First-principles data

Crystal & Space group & Case & Functional & Remark & Result \\
\hline
KSbO2 & C2/c & gap: HSE06, wavelength: 589, thickness: 500 & r2SCAN with independent particles and HSE06's gap, at 589 nm & - & real part of the refractive index at 589 nm (provided the direct gap exceeds the photon energy) 2.02; birefringence Δn at 589 nm for a photon energy below the direct gap 0.219 \\
Sr$_3$W$_2$O$_9$ & C2/c, No. 15 & - & r2SCAN meta-GGA & without LO-TO splitting & top zone-centre optical mode 895 cm^-1 \\